Computed values

With HSE06 ΔSCF on r²SCAN+rVV10 geometries, we obtain for a C atom (in CHFeO2; bonded to H and 2 O) of the adsorbed product of the step O-Fe(C5H5)* + HCOOH → O-Fe(O2CH)* + CpH (earlier: FeCp2 binds at O-H and loses Cp as CpH) on (101) face of alpha-cristobalite SiO₂ carrying 4.9 hydroxyls per square nanometre as single silanols (areal coverage of 0.61 per square nanometer) (remark: not checked against measurements; the product may have lower forms; less sure, as electrons probably drifted into a level that the hole pulls down) a C 1s XPS peak shift on the binding-energy scale (zero at C bonded to H and 2 O in gas-phase HCOOH) of -1.19 eV.